Task: estimate the RPBE on r2SCAN geometries result for Na on Ta's site in amorphous Ni50Ta50 (mean over sites) (remark: not checked against measurements; a learned potential made the glass; only 2 sites gave a value).
Answer: substitution energy (against bulk Na and bulk Ta) 2.63 eV